With mBEEF, we obtain for RuPt2CuAl2 (No. 115) a DOS within ~0.2 eV of EF of 0.659 states/eV per atom.

Calculations on Ti2Ni (No. 139) (-1.2% biaxial strain in the (001) plane) with HISS yield a DOS within ~0.2 eV of EF of 0.513 states/eV per atom, an avg. Fermi velocity vF of 5.300 10⁵ m/s, a total energy per atom referenced to zero strain of 1.959 meV/atom and an average in-plane normal stress (+ tensile, − compressive) of -1.973 GPa.

With DFT (PBEsol), we obtain for V4InSiC2 (No. 187) (on the lattice of V4InGaC2) a DOS within ~0.2 eV of EF of 0.610 states/eV per atom.

Calculations on ordered LuTe0.5S0.5 (No. 166) with DFT (r2SCAN) yield a DOS within ~0.2 eV of EF of 0.320 states/eV per atom, an avg. Fermi velocity vF of 3.866 10⁵ m/s, a directionally averaged bare plasma frequency of 2.368 eV, an unscreened plasma energy in the basal plane of 2.760 eV, a direction-averaged ρλ of 43.01 10⁻¹⁶ Ω m² and an ab-plane ρ × λ of 32.37 10⁻¹⁶ Ω m².

With HSEsol, we obtain for PdNi2Ga (No. 123) (+0.8% biaxial strain in the (110) plane) a DOS within ~0.2 eV of EF of 0.242 states/eV per atom, a spin polarization near the Fermi level of -8.16 %, a maximum local spin moment of 0.707 μB, a total energy per atom referenced to zero strain of 0.256 meV/atom and an average in-plane normal stress (+ tensile, − compressive) of 3.988 GPa.

Calculations on CaZrPt2Sn (No. 119) with r²SCAN+SOC yield a DOS within ~0.2 eV of EF of 0.556 states/eV per atom.

With rSCAN, we obtain for TaTi5C3 (R3) a DOS within ~0.2 eV of EF of 0.885 states/eV per atom.

With hybrid DFT (HSE06), we obtain for Lu2N (R-3m) a DOS within ~0.2 eV of EF of 0.528 states/eV per atom, an avg. Fermi velocity vF of 4.280 10⁵ m/s, a Hill-averaged shear modulus GH of 46.39 GPa, an E_VRH of 120.1 GPa, a C11 of 213.3 GPa and a C12 of 66.69 GPa.

Calculations on CdI2-type ZrTe2 (+3% uniaxial strain along [11-20], other dimensions held) with LDA (VWN) yield a DOS within ~0.2 eV of EF of 0.304 states/eV per atom and an avg. Fermi velocity vF of 3.952 10⁵ m/s.

With DFT (PBEsol), we obtain for EuScZn4 (Pmmm) a DOS within ~0.2 eV of EF of 0.905 states/eV per atom, a spin polarization near the Fermi level of 43.04 %, a Hill-averaged shear modulus GH of 35.52 GPa, an E_VRH of 89.67 GPa, a maximum local spin moment of 6.755 μB and a polycrystalline Poisson's ratio ν (Hill average) of 0.262.

With r²SCAN+rVV10, we obtain for GaSb3Se4Te2 (R3m) (-0.8% biaxial strain in the (0001) plane) a DOS within ~0.2 eV of EF of 0.068 states/eV per atom, a total energy per atom referenced to zero strain of 1.054 meV/atom and an average in-plane normal stress (+ tensile, − compressive) of -0.747 GPa.

Calculations on Ti3Mg2 (No. 166) (-1.6% biaxial strain in the (0001) plane) with LDA (VWN) yield a DOS within ~0.2 eV of EF of 1.559 states/eV per atom, a spin polarization near the Fermi level of 3.52 % and a maximum local spin moment of 0.564 μB.

Calculations on CuGeP2 (No. 122) (+2% biaxial strain in the (001) plane, other dimensions held) with DFT (r2SCAN) yield a DOS within ~0.2 eV of EF of 0.509 states/eV per atom, a total energy per atom referenced to zero strain of 8.753 meV/atom and an average in-plane normal stress (+ tensile, − compressive) of 3.625 GPa.

Calculations on NbPt (No. 51) (+1.8% shear strain between [010] and [001]) with DFT (r2SCAN) yield a DOS within ~0.2 eV of EF of 0.830 states/eV per atom, an avg. Fermi velocity vF of 4.181 10⁵ m/s, a total energy per atom referenced to zero strain of 1.130 meV/atom and a shear stress component of 1.233 GPa.

With rMS-RPBEl, we obtain for Ni2Al3 (P63/mmc) (on the lattice of Ni2Si3) a DOS within ~0.2 eV of EF of 0.486 states/eV per atom.

With DFT (PBEsol), we obtain for Sc4AuAg3 (No. 123) a DOS within ~0.2 eV of EF of 0.826 states/eV per atom, a Hill-averaged shear modulus GH of 37.60 GPa, an E_VRH of 100.0 GPa, a C11 of 130.6 GPa, a C12 of 82.65 GPa and a C13 of 81.40 GPa.